a-Ta2O5/ML MoTe2 interface by r2SCAN with hybrid band edges (remark: a learned potential made the glass; this method failed its lab check) -> electron injection barrier 0.472 eV, hole injection barrier 3.834 eV
BeTe(110) with a LaSi overlayer by r2SCAN with HSE06 band edges (remark: this method failed a lab check: a barrier's change between two contacts on one III–V crystal; this method failed a lab check: a barrier's change between two nitrides or other such compounds on Si or Ge) -> barrier height ΦBn 1.52 eV, barrier height ΦBp 0.89 eV
GaAs(110) with a ZrPt3 overlayer by r2SCAN with HSE06 band edges (remark: this method failed its lab check) -> barrier height ΦBn 0.41 eV, barrier height ΦBp 0.81 eV
InAs(001) with a Sc3CoC4 overlayer by r2SCAN with HSE06 band edges (remark: this method failed its lab check) -> barrier height ΦBn -0.64 eV, barrier height ΦBp 0.89 eV